Calculated properties

TiGe2O6 (space group C2) was studied in SevenNet-l3i5+D3(BJ) (machine-learned potential), where its G_VRH equals 15.82 GPa, its E_Hill equals 38.28 GPa, its highest zone-center phonon frequency of the computed cell equals 924.3 cm^-1, its formation energy referenced to the P3121 phases of GeO2 and TiO2 equals -4.772 meV per atom, its Poisson's ratio (Hill) equals 0.210 and its longitudinal sound speed in the polycrystalline material equals 3.497 km/s.

Within RPBE, the (100) surface of rutile (O2Ti) (11.5 Å film) is found to have an electron affinity (EA) of 5.40 eV. In experiments on O2Ti (rutile, P42/mnm), the electron affinity is 4 eV.

FeMnNi2 (space group I-4m2) was studied in DFT-PBE, where its net magnetic moment μ equals 1.84 μB per atom.

Within DFT-PBE, Nb2P3Ta (space group Fdd2) is found to have a G_VRH of 114.8 GPa, an E_Hill of 287.7 GPa and a Poisson's ratio (Hill) of 0.253.

The (110) surface of rock-salt MgO (9.0 Å film) was studied in PBEsol+D3(BJ) (remark: doubtful: it includes the strain energy of another functional's geometry), where its surface energy σ equals 2.82 J m-2. Experiment gives MgO (Fm-3m) a mean surface energy of 1 J/m² (298 K, in vacuum).

MoSi6W2 (space group C2/m) was studied in MACE-MPA-0 (machine-learned potential), where its mean atomic volume equals 13.5 A^3/atom.

Within optB88-vdW, the (11-20) surface of Sb2SiZn (space group R3m) (10.7 Å film) is found to have a calculated bandgap energy of 0.00 eV.

Hf2NbMo3N6 (space group P-62m) was studied in r2SCAN+SOC (remark: doubtful: it includes the strain energy of another functional's geometry), where its formation energy referenced to the P-6m2 phases of NbMoN2 and HfMoN2 equals -19.05 meV per atom.

Within DFT-PBEsol, Br substituting for Se (4-fold site) in CsAg4Se3 (space group P4/mmm) (1 in 12) is found to have a density of states within about 0.4 eV of the Fermi energy of 0.309 states/eV per atom.

Within MACE-MPA-0 (machine-learned potential), the (110) surface of VCoSi (space group F-43m) (15.3 Å film) is found to have a surface energy σ of 2.06 J m-2.

Within DFT (LDA), a sheet of 3R-WS2 (space group R3m) (3 layers) is found to have a directional harmonic mean hole mass ⟨1/m_h*⟩⁻¹ of 0.729 m_e.

A 2D sheet of FeSe (space group P4/nmm) (2 layers) was studied in rev-vdW-DF2 (remark: doubtful), where its cleaving energy equals 0.39 J m-2.

The (110) surface of MoSi4Ti (space group F222) (4.0 Å film) was studied in SevenNet-l3i5 (machine-learned potential), where its surface energy σ equals 1.50 J m-2.

GeSi5Sn2 (space group Cm) was studied in PET-OMAD-S (machine-learned potential), where its mean atomic volume equals 23.6 A^3/atom.

The (100) surface of CuV2O6 (space group P-1) (13.8 Å film) was studied in DFT-PBEsol, where its IP equals 6.72 eV.

Within DFT-PBE, the (001) surface of fcc Rh (7.7 Å film) is found to have a vacuum work function of 5.11 eV. Experiment gives Rh (Fm-3m) a work function of 4.98 eV (thermionic emission).

Within DFT-PBEsol, Al substituting for In in In2N5Sc2Y (space group R-3m) (1 in 6) (remark: doubtful: it includes the strain energy of another functional's geometry) is found to have a substitutional energy of -2.21 eV.

A neutral Zr-on-Si antisite (site 2 of 2) in HfZrSi2O8 (space group I-4m2) (36-atom cell, from the pure elements) was studied in DFT-PBE, where its formation enthalpy equals 1.35 eV.

Within PET-OMAD-S+D3(BJ) (machine-learned potential), the (11-20) surface of Bi2Li3Na3 (space group P-6m2) (10.4 Å film) is found to have a surface energy σ of 0.58 J m-2.

Within DFT (LDA), Sb substituting for Te (site 2 of 4) in PbSeSn4Te4 (space group Fmm2) (1 in 12) (remark: doubtful: it includes the strain energy of another functional's geometry) is found to have a substitutional energy of 0.94 eV.

Within DFT-PBEsol, Sb substituting for Si in C2SiTi (space group R3m) (1 in 7) is found to have a unit-cell parameter a of 3.196 Å, a length of lattice vector c of 16.19 Å, an average of the 4 shortest interatomic distances from the doping site of 2.123 Å and a volume change per atom of 3.035 %.

Within DFT-PBEsol, the (110) surface of fcc Hf (9.4 Å film) is found to have a nearest-neighbor distance averaged over all atoms of 2.996 Å, a slab thickness d between the centres of the outermost atoms of 7.503 Å and a shortest nearest-neighbor distance of 2.968 Å.

Within PBE+D3(BJ), the (10-10) surface of wurtzite CdS (space group P63mc) (14.3 Å film) is found to have an IP of 5.90 eV. When CdS (P63mc) is measured, the ionisation energy is 7.21 eV.

I substituting for S (site 1 of 3) in Pt4S3Se5 (space group P3m1) (1 in 9) was studied in vdW-DF-C09, where its density of states within about 0.4 eV of the Fermi energy equals 0.267 states/eV per atom.

Within PET-OMAD-S (machine-learned potential), Au2Ga3Tl (space group Fmm2) is found to have a formation energy per atom of -0.07 eV atom⁻¹.

Within DFT-PBE, Al2Ba4NbO12Ta (space group I4/mmm) is found to have a volumetric mass density of 6.754 g cm⁻³, a nearest-neighbor distance averaged over all atoms of 2.146 Å, a unit-cell parameter a of 5.704 Å, a length of lattice vector c of 16.16 Å, a mean separation ⟨d⟩ between tantalum and its 6 closest neighbors of 2.005 Å and a mean separation ⟨d⟩ between niobium and its 6 closest neighbors of 2.006 Å.

Al3As4In (space group Amm2) was studied in SCAN (remark: doubtful: the result may have an error that comes from the set-up or the analysis), where its electron effective mass m* equals 0.24 m_e.

Within DFT-r2SCAN, a 2D sheet of MoTe4Ti (space group C2/m) (2 layers) is found to have a vacuum work function of 5.18 eV.

Within PBE+D3(BJ), Cl substituting for Se (site 1 of 3) in nevskite (BiSe) (space group P-3m1) (1 in 18) is found to have a substitutional energy of -0.06 eV.

Within r2SCAN+rVV10, a 2D sheet of 3R-MoSe2 (2 layers) (remark: doubtful) is found to have an IP of 5.28 eV.

A neutral vacant Pb site in laurionite-type BrHOPb (32-atom cell, from the pure elements) was studied in DFT-PBEsol, where its formation enthalpy equals 4.39 eV.

Within PBE+D3(BJ), Cd3MgO6Zn2 (space group P3m1) (remark: doubtful: it includes the strain energy of another functional's geometry) is found to have a formation energy referenced to the P-3m1 phases of Mg2ZnO3 and Cd2ZnO3 of 19.31 meV per atom.